DFT results

compound; space group; case; functional; remark; result
(0001) SnPtI6 surface; R-3, no. 148; -; r2SCAN+rVV10; -; E_surf 0.27 J m⁻²
V12Ti5PdSr6O48; P-1, no. 2; -; r2SCAN; -; E_form -2.85 eV atom⁻¹
ZnBaO2; P3_121, no. 152; -; r2SCAN; -; computed minimum direct band gap 2.87 eV
NaMgZnAlTe4; Pc; (010) surface; r2SCAN; -; E_surf 0.17 J m⁻²
La2O5C; C2/c, no. 15; -; r2SCAN+D4; -; bulk modulus B0 116 GPa
(114) SnPd2Mg surface; I4/mmm, no. 139; slab: large; BEEF-vdW, on RPBE's structures; -; "energy of adsorption Ead of hydrogen at the BEEF-vdW level -0.07 eV; BEEF-vdW adsorption energy of CO -0.64 eV; ΔΔE_ads(H − CO) from DFT with BEEF-vdW 0.57 eV"
Sc2Ba2O5; Ima2, no. 46; -; r2SCAN; -; "mass per unit volume 5.03 g/cc; energy relative to the most stable decomposition products 33 meV/atom; E_coh per atom 6.33 eV atom⁻¹"
Ta5SeS2; P4/nmm, no. 129; -; r2SCAN+D4; -; E_form -0.67 eV atom⁻¹
CrO3; Ama2, no. 40; P substitutional on Cr (PCr); the study of a defect (r2SCAN+rVV10, against HSE06's band edges); -; acceptor PL peak energy 1.54 eV
InAcLi2Se4; I-42m, no. 121; -; r2SCAN; -; atomic volume 25.3 A^3/atom
Pb2Tl2Te3; R-3m, no. 166; -; r2SCAN+rVV10; -; computed minimum direct band gap 0.94 eV
Ba3MnO5; I4/mcm; -; r2SCAN; -; bulk modulus B0 79 GPa
CsVB2O6; Cmc21; -; r2SCAN; -; E_form -2.49 eV atom⁻¹
(101) HfZn4Y2O4S5 surface; P-4m2, no. 115; -; r2SCAN; -; E_surf 1.00 J m⁻²
WSiO5; C2/c, no. 15; -; r2SCAN; -; atomic volume 12.6 A^3/atom
Ag3NSeO3; R3c, no. 161; -; HSE06; -; net magnetization 0.00 Bohr magnetons per atom
Ta4RhIn2Bi8TlO28; P1, no. 1; -; HSE06; -; E_form -1.74 eV atom⁻¹
CsIr3O6; P-31m; -; r2SCAN; the magnetic order is undecided; net magnetization 0.07 Bohr magnetons per atom
GaAl(BO3)2; R-3; -; r2SCAN; -; "mass per unit volume 4.32 g/cc; energy relative to the most stable decomposition products -1 meV/atom; E_coh per atom 6.21 eV atom⁻¹"
(11-2) alpha-V2CoO6 surface; -; -; r2SCAN+U+rVV10; -; E_surf 1.13 J m⁻²
Mg4Se3S; Pm-3m, no. 221; -; r2SCAN+rVV10; -; bulk modulus B0 71 GPa
Sc16CsTe20; P-6m2, no. 187; -; PBEsol; -; E_form -1.24 eV atom⁻¹
Hf3TeO8; P2_1/c, no. 14; -; HSE06; -; computed minimum direct band gap 4.14 eV
Na2La2Mn2AlO10; I4/mmm; -; r2SCAN; -; "mass per unit volume 5.27 g/cc; energy relative to the most stable decomposition products 125 meV/atom; E_coh per atom 5.44 eV atom⁻¹; total density of states (TDOS) at EF 0.40 per eV per atom"